bixbyite indium oxide, N$_{\mathrm{O}}$ defect, spin-1/2 center with charge +2 and roughly C1 symmetry; HSE06; total spin population on the In atoms: 0.01 electrons; total spin population on the N atoms: 0.65 electrons; total spin population on the O atoms: 0.35 electrons